Task: estimate the r2SCAN meta-GGA result for Si2BAs (I-42d, tetragonal).
Answer: average Bader volume of Si 10.2 Å^3, average Bader volume of B 18.1 Å^3 and average Bader volume of As 26.3 Å^3

Q: What does r²SCAN+rVV10 give for C8H18N2NiO6 (P21, monoclinic)?
A: The average Bader volume of N is 10.3 Å^3, the average Bader volume of H is 4.8 Å^3, the average Bader volume of Ni is 9.2 Å^3, the average Bader volume of C is 7.1 Å^3 and the average Bader volume of O is 16.2 Å^3.

Task: estimate the r²SCAN+rVV10 result for Na2MoS4 (P21/m, monoclinic).
Answer: average Bader volume of Na 9.7 Å^3, average Bader volume of Mo 14.2 Å^3 and average Bader volume of S 33.1 Å^3

Task: estimate the r2SCAN meta-GGA result for La3Ga4Ge2 (C2/m, monoclinic).
Answer: average Bader volume of La 24.0 Å^3, average Bader volume of Ga 22.0 Å^3 and average Bader volume of Ge 25.9 Å^3